Within LDA, B2 VRu (+5.4% shear deformation between [001] and [110]) is found to have a D(E) averaged from about 0.2 eV below to about 0.2 eV above EF of 1.594 states/eV per atom and an average electron speed at the Fermi level of 3.017 10⁵ m/s. Within PBEsol, tetragonal RbS2 (I4/mmm) is found to have a D(E) averaged from about 0.2 eV below to about 0.2 eV above EF of 1.082 states/eV per atom, an average electron speed at the Fermi level of 2.563 10⁵ m/s, a second-order elastic constant C11 of 23.46 GPa, a second-order elastic constant C12 of 22.49 GPa, a second-order elastic constant C13 of 1.12 GPa and a second-order elastic constant C33 of 50.07 GPa. rhombohedral ZrTaSi2 (R-3m) was studied in PBEsol+SOC, where its D(E) averaged from about 0.2 eV below to about 0.2 eV above EF equals 0.591 states/eV per atom and its average electron speed at the Fermi level equals 4.202 10⁵ m/s. rhombohedral TiNbC (R3m) was studied in r2SCAN, where its D(E) averaged from about 0.2 eV below to about 0.2 eV above EF equals 0.698 states/eV per atom, its average electron speed at the Fermi level equals 3.488 10⁵ m/s, its direction-averaged Drude plasma frequency equals 4.462 eV, its intraband plasma energy for polarisation parallel to the basal plane equals 4.239 eV, its c-axis unscreened plasma energy equals 4.877 eV and its ρ × λ (directional average) equals 10.26 10⁻¹⁶ Ω m².